Calculated properties

rhombohedral Al2Sc2YN5 (R3m), carbon dopant on a nitrogen site (site 5 of 5), 20% C doping
functional: DFT-LDA
calculated E_gap (HOMO-LUMO): 0.000 eV